Relaxed structures from a DFT study of Fe on In's site at the P core of the 30° Shockley partial in InP (F-43m)

They can include metastable forms and reference structures, such as a clean host or a free molecule. Learned potentials proposed many of the starting structures, and made any amorphous part.

The defect in the dipole's cell (FeIn287P288, charge -2, net moment 3 μB), relaxed in r2SCAN:
576
Lattice="22.3452 -20.4671 0.9988 21.172 20.4671 -0.9253 0 0 16.707" pbc="T T T"
P 13.006 9.783 -0.409
In 27.547 7.223 -0.256
P 27.516 9.779 -0.256
In 15.432 10.624 -0.279
In 29.91 10.657 -0.34
P 15.469 13.189 -0.25
P 17.887 6.376 -0.232
P 25.141 6.374 -0.197
In 20.301 7.219 -0.195
P 20.284 9.778 -0.208
In 22.697 10.628 -0.203
P 22.706 13.186 -0.162
In 17.893 14.04 -0.172
In 25.115 14.043 -0.198
In 25.21 3.818 -0.137
P 17.97 16.599 -0.076
P 25.148 16.595 -0.113
In 20.396 17.469 -0.055
In 15.751 0.395 0.024
In 22.925 0.412 0.022
In 27.993 -2.98 0.234
In 13.539 -2.946 0.294
P 30.53 -7.23 0.391
P 32.976 -3.741 0.368
In 11.179 -6.522 0.482
In 32.95 -6.324 0.482
P 11.228 -4.02 0.492
P 8.743 -7.274 0.622
In 6.371 -2.99 0.737
In 35.418 -2.928 0.849
P 6.43 -0.435 0.873
In 4.1 0.462 0.991
P 42.967 -0.439 1.102
In 40.574 0.424 1.169
P 4.418 3.002 1.247
P 35.62 -0.395 1.281
In 6.884 3.816 1.298
P 6.929 6.381 1.421
In 35.926 3.888 1.519
P 9.973 -0.618 1.614
P 35.969 6.439 1.559
In 9.375 7.186 1.601
P 11.887 2.913 1.709
P 33.521 3.127 1.689
In 31.145 7.293 1.703
P 31.13 9.836 1.731
In 11.796 10.666 1.66
In 14.289 3.806 1.821
P 14.241 6.375 1.755
P 28.761 6.388 1.827
In 16.66 7.219 1.844
P 16.654 9.782 1.821
In 26.313 10.631 1.839
P 19.172 2.973 1.945
In 28.822 3.827 1.887
P 21.52 6.374 1.9
In 23.93 7.222 1.892
P 23.904 9.779 1.882
In 19.073 10.629 1.878
P 19.096 13.19 1.919
P 26.311 13.185 1.877
In 21.512 14.046 1.935
P 31.262 -0.453 1.977
P 26.424 2.97 1.955
In 21.58 3.816 1.964
P 21.576 16.604 2.03
In 23.992 17.472 2
P 24.17 -0.441 2.107
In 12.265 0.381 2.064
In 19.316 0.421 2.126
In 26.569 0.415 2.07
P 16.923 -0.429 2.171
P 19.532 -17.482 2.299
In 21.942 -16.62 2.251
P 22.009 -14.061 2.336
In 24.428 -13.213 2.341
In 21.99 -6.39 2.339
P 21.923 -3.836 2.261
In 17.085 -2.975 2.301
In 24.335 -2.993 2.269
In 33.508 0.66 2.332
In 17.2 -13.189 2.398
P 24.446 -10.652 2.372
P 17.2 -10.636 2.426
In 19.608 -9.79 2.376
In 26.87 -9.811 2.416
P 19.58 -7.236 2.358
P 26.856 -7.249 2.385
In 14.746 -6.385 2.444
P 14.696 -3.839 2.399
P 29.231 -3.839 2.356
In 31.651 -2.952 2.392
In 29.279 -6.398 2.459
In 9.968 -3.05 2.47
P 31.73 -10.695 2.558
In 12.374 -9.804 2.566
P 12.353 -7.26 2.605
P 34.164 -7.221 2.598
In 7.541 -6.421 2.718
In 36.6 -6.402 2.826
P 7.569 -3.879 2.782
In 7.886 0.409 2.818
P 36.661 -3.841 2.919
In 39.11 -3.009 3.018
P 2.988 -0.435 3.098
P 39.372 -0.459 3.238
In 0.601 0.434 3.161
In 36.981 0.374 3.351
P 8.137 2.927 3.385
P 37.099 2.96 3.571
In 10.601 3.711 3.731
P 10.585 6.305 3.725
In 34.773 7.274 3.664
In 32.378 3.987 3.805
P 32.344 6.515 3.795
In 13.001 7.202 3.825
P 13.006 9.783 3.769
In 29.927 10.666 3.832
P 17.884 6.371 3.947
In 27.553 7.239 3.916
P 27.525 9.794 3.919
In 15.43 10.632 3.899
P 15.458 13.199 3.928
P 15.519 2.966 3.961
P 30.033 2.968 3.963
In 17.939 3.808 4.021
In 25.21 3.821 4.035
P 25.149 6.379 3.977
In 20.3 7.218 3.984
P 20.287 9.779 3.968
In 22.7 10.633 3.974
P 22.719 13.193 4.014
In 17.884 14.04 4.01
In 25.131 14.056 3.979
In 30.119 0.388 4.105
P 22.809 2.97 4.06
P 17.949 16.599 4.113
P 25.198 16.616 4.064
In 20.373 17.465 4.127
P 27.728 -0.451 4.196
P 20.571 -0.436 4.202
In 15.645 0.415 4.23
In 22.962 0.417 4.186
P 23.136 -17.474 4.337
In 25.562 -16.617 4.339
In 20.711 -2.987 4.346
P 13.212 -0.43 4.344
In 18.319 -16.627 4.396
P 25.634 -14.056 4.434
In 20.799 -13.208 4.43
P 23.206 -7.242 4.436
P 18.313 -3.84 4.38
P 25.561 -3.846 4.378
In 27.98 -2.995 4.418
P 18.389 -14.064 4.474
In 28.065 -13.216 4.498
P 20.812 -10.648 4.463
P 28.094 -10.649 4.517
In 16 -9.792 4.526
In 23.228 -9.8 4.457
P 15.971 -7.244 4.516
In 18.372 -6.39 4.45
In 25.626 -6.403 4.462
P 32.991 -3.73 4.542
In 13.475 -2.973 4.471
P 13.6 -10.652 4.621
In 30.524 -9.803 4.625
P 30.534 -7.225 4.566
In 11.118 -6.342 4.67
In 32.954 -6.316 4.657
P 11.056 -3.761 4.685
P 8.736 -7.253 4.798
In 6.446 -2.99 4.908
In 35.459 -2.971 5.02
P 6.74 -0.432 5.005
In 4.305 0.426 5.14
In 33.594 0.653 5.131
P 42.889 -0.442 5.291
In 40.5 0.428 5.372
P 4.449 2.984 5.414
P 35.841 -0.471 5.484
In 6.896 3.811 5.465
P 6.936 6.379 5.587
In 35.952 3.897 5.677
P 35.977 6.445 5.741
In 9.372 7.199 5.783
In 11.797 10.669 5.837
P 11.836 2.886 5.925
P 33.564 3.105 5.862
P 14.227 6.355 5.942
In 31.138 7.301 5.901
P 31.128 9.842 5.913
In 14.268 3.782 6.028
In 28.81 3.832 6.029
P 28.755 6.391 6
In 16.651 7.209 6.023
P 16.649 9.775 5.995
In 26.312 10.625 6.017
P 19.184 2.974 6.125
P 26.414 2.97 6.129
In 21.592 3.817 6.141
P 21.524 6.375 6.077
In 23.934 7.22 6.066
P 23.903 9.777 6.059
In 19.069 10.623 6.054
P 19.097 13.184 6.092
P 26.303 13.178 6.06
In 21.513 14.044 6.108
P 31.469 -0.382 6.18
P 21.579 16.603 6.195
In 23.993 17.48 6.161
P 16.961 -0.435 6.283
P 24.14 -0.445 6.302
In 19.351 0.421 6.268
In 26.53 0.415 6.271
In 21.928 -16.617 6.43
P 19.515 -17.48 6.476
P 22.003 -14.057 6.513
In 24.421 -13.202 6.519
P 24.447 -10.642 6.548
P 19.578 -7.235 6.545
In 21.989 -6.392 6.522
P 14.706 -3.855 6.534
P 21.92 -3.837 6.45
P 29.258 -3.816 6.529
In 17.094 -2.985 6.456
In 24.331 -2.995 6.452
In 17.207 -13.185 6.575
P 17.201 -10.632 6.613
In 19.61 -9.789 6.558
In 26.873 -9.801 6.597
P 26.866 -7.237 6.562
In 14.757 -6.404 6.606
In 29.292 -6.381 6.635
In 31.681 -2.907 6.568
In 12.112 0.396 6.553
P 31.73 -10.687 6.734
In 12.375 -9.817 6.703
P 12.359 -7.273 6.698
P 34.162 -7.219 6.775
In 7.534 -6.442 6.908
In 9.939 -3.094 6.918
In 36.597 -6.404 7.016
P 7.534 -3.899 7.002
P 36.649 -3.845 7.127
In 39.09 -2.994 7.208
P 3.01 -0.425 7.195
In 7.691 0.443 7.239
In 0.617 0.435 7.282
P 39.314 -0.441 7.462
In 36.922 0.453 7.605
P 8.097 2.966 7.583
P 9.942 -0.626 7.752
P 37.1 3.009 7.762
In 34.761 7.286 7.841
P 10.575 6.319 7.904
P 13.006 9.787 7.946
In 10.577 3.731 7.963
In 32.363 3.905 7.954
P 32.352 6.459 7.962
In 12.995 7.207 8.011
In 29.91 10.649 8.015
P 15.547 2.97 8.142
P 29.997 3.001 8.128
P 17.89 6.384 8.124
In 27.547 7.221 8.098
P 20.285 9.781 8.146
P 27.515 9.776 8.098
In 15.434 10.626 8.078
P 15.469 13.191 8.104
In 30.174 0.453 8.21
P 22.807 2.967 8.243
In 17.954 3.827 8.197
In 25.211 3.817 8.217
P 25.141 6.373 8.157
In 20.306 7.222 8.161
In 22.698 10.629 8.152
P 22.704 13.186 8.193
In 17.893 14.04 8.183
In 25.112 14.04 8.159
P 25.139 16.594 8.243
P 27.781 -0.435 8.342
P 17.969 16.599 8.278
In 20.395 17.469 8.301
P 20.522 -0.43 8.4
In 15.846 0.43 8.397
In 22.925 0.412 8.378
P 23.142 -17.474 8.503
In 25.57 -16.617 8.502
In 20.691 -2.982 8.525
P 13.508 -0.476 8.5
In 18.332 -16.617 8.583
P 25.635 -14.057 8.601
In 20.803 -13.204 8.611
P 20.819 -10.646 8.641
In 23.233 -9.798 8.637
P 23.214 -7.24 8.613
In 18.356 -6.382 8.631
In 25.633 -6.396 8.638
P 18.288 -3.828 8.564
P 25.574 -3.838 8.553
In 27.994 -2.98 8.587
P 18.394 -14.057 8.654
In 28.069 -13.227 8.672
P 28.094 -10.658 8.692
In 15.983 -9.784 8.707
P 15.95 -7.231 8.706
P 30.53 -7.229 8.745
P 32.976 -3.741 8.721
In 13.555 -3.025 8.653
P 13.574 -10.627 8.801
In 30.522 -9.807 8.806
In 11.182 -6.556 8.842
In 32.95 -6.323 8.836
P 11.23 -4.046 8.853
P 8.741 -7.28 8.977
In 6.361 -2.999 9.1
In 35.418 -2.928 9.203
P 6.408 -0.439 9.242
In 4.076 0.467 9.355
P 42.964 -0.439 9.457
In 40.572 0.424 9.523
P 35.621 -0.395 9.634
P 4.416 3.004 9.602
In 6.88 3.822 9.675
P 6.927 6.386 9.777
In 35.926 3.888 9.873
P 35.969 6.439 9.913
P 10.005 -0.629 9.995
P 33.521 3.128 10.043
In 9.373 7.19 9.98
In 11.796 10.667 10.018
P 11.882 2.901 10.083
P 14.238 6.375 10.116
In 31.145 7.293 10.057
P 31.131 9.836 10.087
In 14.284 3.806 10.204
In 28.823 3.827 10.241
P 28.761 6.388 10.181
In 16.658 7.218 10.205
In 23.931 7.222 10.246
P 16.653 9.782 10.176
P 23.905 9.779 10.237
In 19.072 10.629 10.234
In 26.313 10.631 10.194
P 26.312 13.185 10.232
P 31.263 -0.453 10.331
P 19.175 2.974 10.307
P 26.424 2.97 10.31
In 21.583 3.817 10.321
P 21.521 6.375 10.256
P 19.096 13.189 10.274
In 21.511 14.045 10.291
In 26.569 0.415 10.423
P 21.574 16.603 10.385
In 23.99 17.471 10.36
P 24.17 -0.441 10.462
In 19.313 0.422 10.495
In 21.94 -16.619 10.606
P 21.924 -3.836 10.618
In 24.335 -2.993 10.624
P 16.914 -0.418 10.565
In 12.298 0.386 10.58
P 19.531 -17.482 10.653
P 22.008 -14.06 10.69
In 24.427 -13.212 10.697
P 24.446 -10.651 10.727
In 19.608 -9.789 10.73
P 19.58 -7.236 10.713
P 26.856 -7.249 10.739
In 21.99 -6.39 10.694
P 29.231 -3.839 10.71
In 17.082 -2.968 10.655
In 31.652 -2.951 10.746
In 33.508 0.661 10.686
In 17.2 -13.188 10.752
P 17.2 -10.636 10.782
In 26.87 -9.81 10.773
In 14.746 -6.376 10.809
In 29.279 -6.398 10.814
P 14.693 -3.827 10.782
In 9.981 -3.086 10.847
P 31.729 -10.692 10.915
In 12.376 -9.809 10.922
P 12.357 -7.265 10.967
P 34.164 -7.22 10.952
In 7.543 -6.426 11.076
P 7.571 -3.88 11.135
In 36.599 -6.402 11.181
In 7.858 0.429 11.174
P 36.661 -3.841 11.273
In 39.109 -3.009 11.373
P 2.981 -0.437 11.461
In 0.595 0.435 11.518
P 39.372 -0.459 11.593
In 36.982 0.374 11.705
P 8.165 2.933 11.734
P 37.099 2.959 11.925
In 34.774 7.275 12.019
P 10.588 6.287 12.082
P 32.344 6.516 12.149
P 13.006 9.781 12.124
In 10.66 3.68 12.181
In 32.378 3.989 12.159
In 12.995 7.198 12.194
In 29.928 10.672 12.188
P 15.51 2.962 12.325
P 30.034 2.968 12.317
P 17.882 6.367 12.304
P 25.15 6.38 12.331
In 20.296 7.216 12.339
In 27.554 7.241 12.271
P 20.287 9.778 12.323
P 27.527 9.796 12.273
In 15.429 10.63 12.256
In 22.7 10.633 12.329
P 15.458 13.197 12.282
In 25.133 14.056 12.336
P 22.81 2.971 12.416
In 17.923 3.803 12.38
In 25.21 3.822 12.39
P 22.721 13.193 12.368
In 17.883 14.039 12.365
P 25.205 16.615 12.417
P 27.729 -0.451 12.55
In 22.962 0.417 12.541
In 30.119 0.388 12.459
P 17.949 16.599 12.467
In 20.372 17.464 12.482
P 20.572 -0.436 12.562
In 15.552 0.403 12.618
P 23.135 -17.473 12.691
In 25.562 -16.616 12.698
P 18.308 -3.835 12.736
P 25.561 -3.846 12.732
In 20.705 -2.987 12.7
In 18.319 -16.627 12.75
P 18.389 -14.064 12.828
P 25.634 -14.056 12.789
In 20.799 -13.208 12.785
P 20.812 -10.648 12.817
In 23.228 -9.8 12.812
P 23.206 -7.242 12.79
In 18.369 -6.384 12.804
In 25.626 -6.403 12.816
In 27.98 -2.995 12.772
In 13.466 -2.866 12.843
In 28.067 -13.219 12.861
P 28.094 -10.651 12.872
In 15.999 -9.787 12.881
P 15.969 -7.24 12.876
P 30.534 -7.225 12.921
P 32.991 -3.729 12.896
P 13.111 -0.342 12.9
P 13.601 -10.652 12.978
In 30.524 -9.803 12.984
In 11.123 -6.329 13.029
In 32.954 -6.316 13.012
P 11.073 -3.759 13.049
P 8.742 -7.248 13.155
In 6.456 -2.991 13.272
In 35.459 -2.971 13.374
P 6.746 -0.436 13.356
In 4.315 0.427 13.496
In 33.594 0.654 13.484
P 42.887 -0.442 13.648
In 40.499 0.428 13.727
P 35.84 -0.471 13.837
P 4.454 2.984 13.766
In 6.91 3.791 13.824
P 6.943 6.366 13.939
In 35.953 3.897 14.031
P 35.977 6.445 14.095
In 9.382 7.19 14.14
P 33.565 3.105 14.216
In 11.796 10.668 14.191
P 11.835 2.669 14.272
P 14.219 6.325 14.294
In 31.138 7.304 14.255
P 16.647 9.766 14.348
P 31.128 9.844 14.268
In 14.174 3.728 14.373
In 28.81 3.833 14.383
P 21.525 6.375 14.43
P 28.756 6.392 14.353
In 16.634 7.195 14.377
In 23.934 7.223 14.419
P 23.907 9.78 14.413
In 19.065 10.619 14.408
In 26.316 10.634 14.37
P 19.098 13.182 14.445
P 26.316 13.187 14.414
P 31.468 -0.382 14.533
P 19.181 2.974 14.478
P 26.415 2.97 14.483
In 21.587 3.817 14.495
In 21.513 14.043 14.461
P 21.583 16.603 14.548
In 23.998 17.479 14.514
P 16.948 -0.431 14.635
In 19.33 0.421 14.62
In 26.531 0.415 14.624
P 24.142 -0.445 14.654
P 19.515 -17.48 14.83
In 21.928 -16.617 14.784
P 21.919 -3.837 14.803
In 17.072 -2.976 14.808
In 24.329 -2.995 14.805
P 22.003 -14.057 14.867
In 17.207 -13.184 14.929
In 24.421 -13.203 14.874
P 24.448 -10.643 14.902
In 19.609 -9.787 14.911
P 19.577 -7.234 14.897
P 26.866 -7.238 14.915
In 21.987 -6.391 14.875
P 14.687 -3.837 14.888
P 29.258 -3.816 14.883
In 31.681 -2.907 14.922
Fe 12.024 0.348 14.922
P 17.201 -10.632 14.965
In 26.873 -9.801 14.951
In 14.749 -6.377 14.958
In 29.291 -6.381 14.989
P 31.731 -10.693 15.088
In 12.375 -9.809 15.059
P 12.358 -7.268 15.055
P 34.162 -7.22 15.129
In 7.546 -6.413 15.263
In 9.972 -2.976 15.265
In 36.596 -6.405 15.37
P 7.575 -3.872 15.357
P 36.649 -3.845 15.481
P 3.014 -0.426 15.546
In 39.09 -2.995 15.561
In 0.623 0.435 15.634
In 7.787 0.396 15.583
P 39.313 -0.441 15.816
P 8.105 2.945 15.936
P 10.109 -0.511 15.981
In 36.922 0.453 15.959
P 37.1 3.009 16.115
In 10.61 3.678 16.225
In 34.761 7.288 16.195
In 32.363 3.906 16.307
P 10.582 6.29 16.252
P 32.352 6.459 16.315
In 12.991 7.201 16.35
P 15.532 2.953 16.474
P 29.997 3.002 16.481
In 17.928 3.815 16.543
In 30.174 0.453 16.563
P 22.806 2.967 16.595
P 13.404 -0.44 16.668
P 20.524 -0.431 16.743
P 27.781 -0.435 16.696
P 23.144 -17.474 16.856
In 18.332 -16.617 16.936
In 25.574 -16.62 16.854
P 18.284 -3.828 16.912
P 25.574 -3.838 16.905
In 20.686 -2.982 16.876
P 18.394 -14.057 17.007
P 25.638 -14.059 16.954
In 20.803 -13.204 16.964
In 28.074 -13.233 17.02
P 28.095 -10.661 17.045
P 20.818 -10.646 16.994
In 23.233 -9.797 16.99
P 23.214 -7.24 16.966
In 18.354 -6.38 16.982
In 25.632 -6.396 16.991
In 15.982 -9.782 17.058
P 15.949 -7.231 17.05
P 13.574 -10.626 17.154
In 30.523 -9.809 17.156
